Computed values

Calculations on LaGaO2 in P2_1/m, #11 with DFT-r2SCAN yield a density of 5.65 g/cm³, an energy above competing phases of 164 meV/atom, a cohesive energy of 5.73 eV/atom and a states at Fermi level of 0.03 per eV per atom.
Calculations on Y3O4 in C2/m, #12 with DFT-r2SCAN yield a density of 5.27 g/cm³, an energy above competing phases of 72 meV/atom and a cohesive energy of 7.00 eV/atom.
With r2SCAN+rVV10, we obtain for Zn2InCrS5 in P3m1, #156 a density of 4.16 g/cm³, an energy above competing phases of 131 meV/atom and a cohesive energy of 3.62 eV/atom.
With r2SCAN+rVV10, we obtain for CuTiSbS4 in P3m1 a density of 4.32 g/cm³, an energy above competing phases of 90 meV/atom, a cohesive energy of 4.21 eV/atom and a states at Fermi level of 0.41 per eV per atom.
Calculations on Nb2FeCo in P4/nmm, #129 with DFT-r2SCAN yield a density of 8.46 g/cm³, an energy above competing phases of 237 meV/atom, a cohesive energy of 5.44 eV/atom and a states at Fermi level of 0.95 per eV per atom.
With DFT-r2SCAN, we obtain for Sr3Cu2O4 in Cmcm a density of 5.60 g/cm³, an energy above competing phases of 93 meV/atom, a cohesive energy of 4.84 eV/atom and a states at Fermi level of 0.13 per eV per atom.
Calculations on Ti2VCN2 in I4/mmm, #139 (no spin) with DFT-r2SCAN yield a density of 5.53 g/cm³, a cohesive energy of 6.67 eV/atom and a states at Fermi level of 0.392 per eV per atom.
Calculations on K2Na2VMo3O12 in P4mm, #99 with DFT-r2SCAN yield a density of 4.73 g/cm³, a cohesive energy of 5.24 eV/atom and a states at Fermi level of 0.20 per eV per atom.
Calculations on BiRuTaO7 in P-1, #2 with r2SCAN+rVV10 yield a density of 7.40 g/cm³ and a cohesive energy of 5.53 eV/atom.
With r2SCAN+rVV10, we obtain for Li3BaCuTe3 in Pmm2, #25 a density of 5.03 g/cm³, an energy above competing phases of 47 meV/atom and a cohesive energy of 3.50 eV/atom.
Calculations on Ga2GeTe4 in P1, #1 with r2SCAN+rVV10 yield a density of 5.38 g/cm³, an energy above competing phases of 74 meV/atom and a cohesive energy of 3.10 eV/atom.
Calculations on FePd2Al3 in P-3m1, #164 with DFT-r2SCAN yield a density of 7.10 g/cm³, an energy above competing phases of 43 meV/atom, a cohesive energy of 4.60 eV/atom and a states at Fermi level of 0.34 per eV per atom.
Calculations on Ta2S5 in P2_1/m, #11 with r2SCAN+rVV10 yield a density of 6.34 g/cm³, an energy above competing phases of 29 meV/atom, a cohesive energy of 5.62 eV/atom and a states at Fermi level of 0.16 per eV per atom.
Calculations on PtSnS2 in Pc with r2SCAN+rVV10 yield a density of 7.41 g/cm³, an energy above competing phases of 203 meV/atom and a cohesive energy of 4.33 eV/atom.
With DFT-r2SCAN, we obtain for CaSn3 in Pm-3m a density of 6.18 g/cm³, an energy above competing phases of 53 meV/atom, a cohesive energy of 3.32 eV/atom and a states at Fermi level of 0.24 per eV per atom. In experiments on CaSn3 (Pm-3m), the density is 5.989 g/cm³ (298 K).
With r2SCAN+U, we obtain for RbAgFeF6 in Cccm, #66 a density of 4.15 g/cm³ and an energy above competing phases of 30 meV/atom.
With r2SCAN+rVV10, we obtain for RuInAs2 in Pmn21 a density of 7.87 g/cm³, a cohesive energy of 4.04 eV/atom and a states at Fermi level of 0.387 per eV per atom.
Calculations on Ba3B2Te6 in R-3c, #167 with DFT-r2SCAN yield a density of 4.83 g/cm³, an energy above competing phases of 190 meV/atom and a cohesive energy of 3.90 eV/atom.
With DFT-r2SCAN, we obtain for Sr2ZnGeS5 in Pbca, #61 a density of 3.57 g/cm³, an energy above competing phases of 81 meV/atom and a cohesive energy of 4.04 eV/atom.
With DFT-r2SCAN, we obtain for Sc2ZrTaN5 in Cmcm, #63 a density of 6.92 g/cm³, an energy above competing phases of 36 meV/atom and a cohesive energy of 6.86 eV/atom.
With r2SCAN+rVV10, we obtain for CuSeS3 in P2_12_12_1, #19 a density of 3.79 g/cm³, an energy above competing phases of 40 meV/atom, a cohesive energy of 3.30 eV/atom and a states at Fermi level of 0.28 per eV per atom.
Calculations on iron palladium in P2_1/m, #11 with DFT-r2SCAN yield a density of 9.74 g/cm³, an energy above competing phases of 43 meV/atom, a cohesive energy of 4.46 eV/atom and a states at Fermi level of 0.54 per eV per atom.
With DFT-r2SCAN, we obtain for BaNdCo2 in R3m, #160 a density of 5.79 g/cm³ and a states at Fermi level of 0.513 per eV per atom.
Calculations on SiTe3 in P-1, #2 (no spin) with r2SCAN+rVV10 yield a density of 4.92 g/cm³ and a cohesive energy of 3.08 eV/atom.